DFT results

| compound | symmetry | functional | remark | result |
|---|---|---|---|---|
| Al<sub>5</sub>Mn<sub>7</sub>Ni<sub>8</sub> | R3m | r2SCAN meta-GGA | - | volume 12.3 Å³/atom |
| AsBa<sub>2</sub>KO(1 2 1) surface | Pnma | HSE06, as a correction to r2SCAN+rVV10 | about 0.3 eV less on a face of like energy | ionisation energy by HSE06 at the most stable face 2.05 eV; electron affinity by HSE06 0.67 eV |
| downeyite (O<sub>2</sub>Se) | - | HSE06 hybrid DFT | - | calculated band gap 5.06 eV |
| ordered CdTe<sub>0.5</sub>Se<sub>0.5</sub> | R3m | r2SCAN meta-GGA | - | shear modulus 15 GPa; Young's modulus 39 GPa |